First-principles data

Q: What does r²SCAN + transition-state theory with a kT/h prefactor give for a vacant O site near the interface of the Hf0.5Zr0.5O2/SiO2 stack on the (001) face of Si (1.7 Å into the amorphous Hf0.5Zr0.5O2 from interface 2, the first interface of SiO2 with Hf0.5Zr0.5O2, total charge +1, reaction: H in the O vacancy → the vacancy + H on a nearby anion) (remark: one path at one site in one model; not checked against measurements)?
A: The lg(k_f/s⁻¹), ZPE-corrected, at 125 °C is -12.2 and the lg(k_f/s⁻¹), ZPE-corrected, at 400 °C is -1.7.

Q: What does r²SCAN + transition-state theory with a kT/h prefactor give for an O vacancy near the interface of Al2O3 on Si(001) (0.2 Å into the amorphous Al2O3 from interface 1, the upper (001) face of Si against Al2O3, total charge 0, reaction: among the atoms of the O vacancy + H2, a step that breaks Si-Si, Al-O, O-Al, O-Al and H-H and forms Si-H, Si-H, Si-H and Al-H) (remark: one path at one site in one model; a more direct path may be much lower; not checked against measurements)?
A: The lg(k_f/s⁻¹), ZPE-corrected, at 125 °C is -8.5, the lg(k_f/s⁻¹), ZPE-corrected, at 400 °C is 0.5, the log10 of the ZPE-corrected reverse rate constant in s⁻¹ at 125 °C is -1.1 and the log10 of the ZPE-corrected reverse rate constant in s⁻¹ at 400 °C is 4.9.